Task: estimate the DFT (PBEsol) result for Ta3TiMo2Pt2 (space group I4mm).
Answer: density of states within about 0.2 eV of the Fermi energy 0.737 states/eV per atom

Task: estimate the LDA+SOC result for CsVCl6 (space group R-3m).
Answer: volume per atom 26.0 Å³/atom

Task: estimate the HSE06 hybrid DFT result for Pb6CdSnSe8 (space group P2/m) (-0.5% uniaxial strain along [100]).
Answer: unit cell dimension a 7.438 Å, lattice parameter b 4.314 Å, c 14.29 Å, theoretical density 7.744 g cm⁻³, average nearest-neighbor distance 2.987 Å and minimum distance from Se to its nearest neighbors 2.908 Å

Q: What does DFT (PBEsol) give for CsRb2CdF5 (space group Immm) (-2.25% biaxial strain in the (100) plane, other dimensions held)?
A: The CBM effective mass is 0.49 m0.

Q: What does HSE06 hybrid DFT give for CsNa2As (space group R-3m)?
A: The CBM effective mass is 0.13 m0.

Q: What does r2SCAN meta-GGA give for Sc4CuAuAg6 (space group I4mm)?
A: The bulk modulus B is 104 GPa.

Q: What does HSE06 hybrid DFT give for rhombohedral Al4C3 (+3.6% shear strain between [1-100] and [11-20]) (remark: doubtful)?
A: The CBM effective mass is 0.33 m0.

Task: estimate the optPBE-vdW result for CaNiGa6 (space group P4/mmm).
Answer: density of states within about 0.2 eV of the Fermi energy 0.322 states/eV per atom